{"compound": "Ag1 Na1 Se4 Y2", "space_group": "P2/m, monoclinic", "system": "neutral silver-on-yttrium antisite (site 1 of 2), 32-atom cell, chemical potentials of the pure elements", "method": "PET-OMat-S (machine-learned potential)", "formation enthalpy [eV]": 5.25}